Within PET-MAD-S 1.6 (machine-learned potential), GeLiNaSe4Zn (Pc) (remark: doubtful: the cell and its end members may not have kept one structure) is found to have an energy of mixing from Li2ZnGeSe4 and Na2ZnGeSe4 in the Pc structure of 19.01 meV/atom.